With PBEsol, we obtain for S substituting for As in InAl3AsSb3 (P1) (1 in 4) a substitution energy E_sub of 0.10 eV.